{"formula": "Ti(CH3)(NH3)Cl3(ads) → Ti(CH3)(NH2)Cl3(ads) + H(ads) on TiN(100) with mixed N/Ti termination", "xc": "harmonic transition-state theory on RPBE//rev-vdW-DF2", "log₁₀ of the forward rate constant kf (s⁻¹) at 200 °C": -1.5, "log₁₀ of the forward rate constant kf (s⁻¹) at 300 °C": 0.9, "log₁₀ of the forward rate constant kf (s⁻¹) at 400 °C": 2.6, "log₁₀(k_−1/s⁻¹), reverse step, per site with θ = 1 for each reacting adsorbate, T = 300 °C": 3.7}
{"formula": "gas-phase reaction Zn(nPr)Cl → ZnHCl + propene", "xc": "transition-state theory on ωB97M(2)//PBE0-D3(BJ)", "remark": "not checked against measurements", "log10 of the high-pressure-limit rate constant in s⁻¹ at 200 °C": -10.3, "log10 of the high-pressure-limit rate constant in s⁻¹ at 300 °C": -6.2, "log10 of the high-pressure-limit rate constant in s⁻¹ at 400 °C": -3.3}
{"formula": "the reaction PtCl(CO)* → Pt(CO)* + Cl* on Si-terminated PtSi(011) (axes b < a < c)", "xc": "rev-vdW-DF2", "remark": "this method missed its lab check", "forward activation barrier from the adsorbed reactant [eV]": 0.07}
{"formula": "rutile TiO2", "case": "(110) film clamped to the lattice of IrO2, space group Cmm2, the ideal rutile cell's axes a ≤ b", "xc": "PBEsol on r2SCAN+rVV10 geometries", "remark": "this method missed its lab check", "optical dielectric constant along the a axis": 7.39, "high-frequency dielectric constant along b": 7.39, "ε^∞_cc": 7.43}
{"formula": "gas-phase dissociative electron attachment e⁻ + TaCl4(OEt) → TaCl3(OEt) + Cl⁻", "xc": "ωB97M-V//ωB97X-D3(BJ)", "remark": "not checked against measurements", "thermochemical reaction threshold ΔE(0 K) [eV]": 0.24}
{"formula": "amorphous In-Ga-Zn oxide (In:Ga:Zn = 5:1:6)", "case": "O atom (bonded to 1 In and 3 Zn; 3.48 Å from the defect) at an O vacancy (charge +2; the missing O was bonded to 2 In and 2 Zn; nearest metals In at 2.5 Å, Zn at 2.6 Å, Zn at 2.6 Å, Zn at 2.6 Å and In at 2.7 Å)", "xc": "LAK on r2SCAN geometries", "remark": "such values missed their lab check; a learned potential made the glass", "C_Q(¹⁷O) [MHz]": 1.10}
{"formula": "layered hexagonal (held flat) GaN with Gd on 8.33% of the cation sites", "case": "stress-free, one quasi-random Ga44Gd4N48 cell", "xc": "HSE06 on r2SCAN+rVV10 geometries", "remark": "not checked against measurements; 4f levels left out", "ΔEv relative to wurtzite (anion alignment) [eV]": 0.61, "conduction band minimum relative to that of the wurtzite phase, anion-aligned [eV]": -0.06}
{"formula": "β-Si3N4(0001) with 6.0 NH2 and 6.0 NH per nm²", "case": "band of the Si-N stretch of NH2 bonded to Hf and Si (mixed with the motion of the slab's own bonds; 4 modes per cell) at the reacting site after the step N-HfCl3* + NH3 → N-HfCl2(NH2)* + HCl (earlier: HfCl4 binds at N-H and loses Cl as HCl), 1.5 nm² cell", "xc": "PBEsol", "remark": "the product may have lower forms", "average interatomic distance in the bonds that stretch [Å]": 1.762}
{"formula": "gaseous WCl3Br2", "case": "name: dibromotrichlorotungsten", "xc": "ωB97X-D3(BJ)", "minimum W–Cl distance between central atom and ligand [Å]": 2.216, "largest W–Cl separation between centre and ligand [Å]": 2.295, "W–Br distance (center to ligand) [Å]": 2.381, "Br–W–Br valence angle [°]": 118, "smallest bromine–tungsten–chlorine angle [°]": 89, "largest ∠Br–W–Cl [°]": 121}
{"formula": "gas-phase dissociative ionization e⁻ + Ta(tBu)Cl4 → TaCl4 + tBu⁺ + 2 e⁻", "xc": "r2SCAN-D4//ωB97X-D3(BJ)", "remark": "not checked against measurements", "thermochemical reaction threshold ΔE(0 K) [eV]": 8.51}
{"formula": "organosilicate glass (SiCOH) with CH3/Si = 1 (Si22C22O33H66 model)", "case": "reaction Si-O + HBr → Si-Br + H-O of one molecule with one Si-O bond, at one 1.64 Å bond picked for a low transition state, with the attacked Si bonded to O at 1.61, O at 1.64, O at 1.64 and C at 1.84 Å, and the leaving O to 2 Si at an angle of 127° to the bond", "xc": "r2SCAN+rVV10", "remark": "the glass is a bond-switching model", "ZPVE contribution to the reactant-complex energy (w.r.t. the infinitely separated molecule and glass) [eV]": 0.04, "reaction-energy zero-point correction ΔZPE (free gas and pristine glass as reference) [eV]": 0.13}
{"formula": "gas-phase dissociative electron attachment e⁻ + ZrEtCl → ZrEt⁻ + Cl", "xc": "r2SCAN-D4//ωB97X-D3(BJ)", "remark": "not checked against measurements; a ground state's spin is unsure", "thermochemical reaction threshold ΔE(0 K) [eV]": 4.79}
{"formula": "cleavage of the Si–Si bond in the Si cluster model Si(SiH3)3-SiH3 by aqueous HF2⁻", "case": "3 extra explicit H2O, [etchant] = 1 M, associative pathway", "xc": "r2SCAN-D4/SMD//B3LYP-D4", "remark": "this method missed its lab check", "Gibbs free energy of association of the separated reactants into the reactant complex at 25 °C [kJ mol⁻¹]": 30.7, "ΔG_TS1 vs. isolated reactants (Si–F bond making plus 2 H transfers, T = 25 °C) [kJ mol⁻¹]": 72.8, "ΔG(INT) vs. separated reactants (adduct, 25 °C) [kJ mol⁻¹]": 70.3, "free energy of the second transition state (Si–Si bond breaking with hydrogen transfer) with respect to the isolated reactants at 25 °C [kJ mol⁻¹]": 136.7, "Gibbs energy ΔG of the post-reactive complex relative to the reactants at infinite separation (25 °C) [kJ mol⁻¹]": -13.3}
{"formula": "cubic GaAs", "case": "potassium substitutional on gallium (KGa), 1E20 defects/cm3 of charge -2, K relaxes away from the ideal site, phonon scattering by carriers not included", "xc": "r2SCAN + T-matrix and Boltzmann transport", "remark": "this method missed its lab check on dopants that give free carriers; the defect's scattering is probably a little low; rough, as an atom is too loosely held to be harmonic", "lattice thermal conductivity κL at 300 K for a boundary mean free path of 20 nm [W/(m·K)]": 4.74, "lattice thermal conductivity κL at 300 K for a boundary mean free path of 100 nm [W/(m·K)]": 7.86, "lattice thermal conductivity κL at 300 K for a boundary mean free path of 1000 nm [W/(m·K)]": 11.0}
{"formula": "amorphous Ta2O5 with 4.7 OH per nm²", "case": "reaction O-[C3H9Si]* + Ru(EtCp)2 → O-Ru(EtCp)* + [C3H9Si]EtCp (Ru(EtCp)2 = bis(ethylcyclopentadienyl)ruthenium) at a full inhibitor layer of (dimethylamino)trimethylsilane (bound by SiMe3(NMe2) + H* → SiC3H9* + C2H7N; 3.9 per nm²), less one molecule per cell,, 1.27 nm² cell", "xc": "rev-vdW-DF2//r2SCAN+rVV10", "remark": "not checked against measurements; a higher saddle may lie on the way; crowded by its periodic images; from a constrained structure, not a true saddle; one patch of a glass that a learned potential made; the slab has a lower form", "energy barrier with respect to the adsorbed state [eV]": 3.06}
{"formula": "SiH3F adsorbed on the Mo(110) surface", "xc": "detailed balance with unit sticking on r2SCAN+rVV10//rev-vdW-DF2", "remark": "the same calculation in rev-vdW-DF2 missed its lab check on binding energies", "log₁₀ of the desorption rate coefficient in s⁻¹ at 200 °C": -13.8, "log₁₀ of the desorption rate coefficient in s⁻¹ at 300 °C": -8.5, "log₁₀ of the desorption rate coefficient in s⁻¹ at 400 °C": -4.8}